Computed values

crystal, symmetry, system, method, remark, Zr 3d binding energy shift with respect to the pristine bulk [eV]
monoclinic ZrO2, P21/c, "Cl on O's site, charge +3, on the O site with 3 Zr at 2.05 to 2.16 Å, atom: Zr with 6 O at 2.00 to 2.30 Å and 1 Cl at 2.50 Å, 2.4 Å from the defect", PBEsol ΔSCF on r²SCAN geometries, "such values missed their lab check, which had only other elements; metastable, as the same atoms form a lower defect", 0.68